Substitutional arsenic on the nitrogen site (As_N) (site 3 of 4) in Ga2Al3N4P [R3m] (1 in 12) was studied in HSE06 hybrid DFT, where its DOS within ~0.4 eV of EF equals 0.034 states/eV per atom.
Within BEEF-vdW, RuNi3Al4 [P4/mmm] is found to have a DOS within ~0.4 eV of EF of 0.438 states/eV per atom.
Within DFT (PBEsol), a (100)-oriented surface of TiIr2Ga [I4/mmm] (8.1 Å film) is found to have a γ_surf of 2.7 J/m2.
Within r2SCAN+D3(BJ)-ATM, substitutional gallium on the germanium site (Ga_Ge) in natisite-type Na2TiGeO5 (1 in 4) is found to have a substitution energy E_sub of 2.1 eV.
Within r2SCAN meta-GGA, Ag substituting for Ru in TaRuRhNi [Pmmm] (1 in 8) is found to have a DOS within ~0.4 eV of EF of 0.708 states/eV per atom.
Within HSE06 hybrid DFT, CoAg3Ti2Al2 [C222] is found to have a theoretical Eg of 0.0 eV.
Within r2SCAN meta-GGA, MnCo2Zn [Fm-3m] is found to have a DOS within ~0.4 eV of EF of 0.944 states/eV per atom, a near-EF spin polarization of -46.69 % and a highest spin magnetic moment among all atomic sites of 3.180 μ_B.
Substitutional cobalt on the mercury site (Co_Hg) in stannite Cu2HgSnTe4 (1 in 4) was studied in DFT-LDA (remark: doubtful: it includes the strain energy of another functional's geometry), where its substitution energy E_sub equals 1.6 eV.